First-principles data

r2SCAN gives chromium grain boundary diffusion in fcc gold at the Σ9 (221)[1-10] symmetric tilt GB (remark: this method missed its lab check) a solute segregation energy from the preferred site in bulk gold (negative for binding) of 0.00 eV.